Computed values

* C22H25Br2NO2S2Pb (P-1): HSE06+D3(BJ) (remark: doubtful: the cell isn't fully relaxed) calculated direct gap E_g,dir 2.577 eV, harmonic average of the effective mass of holes over crystal directions 4.244 m₀